Computed values

[ωB97X-D3(BJ)] SiF₄ + CH₃C(O)OH → SiF₃OC(CH₃)(O) + HF protolysis transition state in the gas phase, singlet path: interatomic distance R(H-F) of the incipient bond = 1.03 Å, H–F Mayer bond order (forming bond) = 0.70
[ωB97X-D3(BJ)] gas-phase conversion of RhClF₅ to RhCl₂F₄ via protonolysis by HCl with release of HF: r(H–F) for the bond formed in the second product = 0.93 Å, Mayer bond order between the newly bonded H and F atoms in the second product = 0.97
[ωB97X-D3(BJ)] gas-phase conversion of Nb(CH₃O)F₄ to Nb(CH₃O)₂F₃ via protonolysis by CH₃OH with release of HF: r(H–F) for the bond formed in the second product = 0.93 Å, Mayer bond order between the newly bonded H and F atoms in the second product = 0.97
[ωB97X-D3(BJ)] initial complex formed between Ru(NH₂)₂F₃ and NH₃ in the gas phase before protolytic cleavage to Ru(NH₂)₃F₂ and HF, doublet: H–F distance (bond formed in the reaction) = 2.13 Å, H-F Mayer bond order (bond formed by the reaction) = 0.02
[ωB97X-D3(BJ)] the reactant complex of the gas-phase protolysis AlF3 + CH3SH → Al(CH3S)F2 + HF, singlet: H–F distance (bond formed in the reaction) = 3.05 Å, H-F Mayer bond order (bond formed by the reaction) = 0.00
[ωB97X-D3(BJ)] the transition state of the gas-phase protolysis TiF4 + CH3C(O)OH → Ti(CH3C(O)O)F3 + HF, singlet path: interatomic distance R(H-F) of the incipient bond = 0.97 Å, H–F Mayer bond order (forming bond) = 0.82
[ωB97X-D3(BJ)] the transition state of the gas-phase protolysis InH2F + H2 → InH3 + HF, singlet path: interatomic distance R(H-F) of the incipient bond = 1.19 Å, H–F Mayer bond order (forming bond) = 0.39
[ωB97X-D3(BJ)] reaction ZrF₄(g) + SiHCl₃(g) → Zr(SiCl₃)F₃(g) + HF(g): r(H–F) for the bond formed in the second product = 0.93 Å, Mayer bond order between the newly bonded H and F atoms in the second product = 0.97
[ωB97X-D3(BJ)] WOF₄ + CH₃SH → WO(CH₃S)F₃ + HF protolysis transition state in the gas phase, singlet path: interatomic distance R(H-F) of the incipient bond = 1.24 Å, H–F Mayer bond order (forming bond) = 0.35
[ωB97X-D3(BJ)] the transition state of the gas-phase protolysis Zr(OH)F3 + H2O → Zr(OH)2F2 + HF, singlet path: interatomic distance R(H-F) of the incipient bond = 1.08 Å, H–F Mayer bond order (forming bond) = 0.59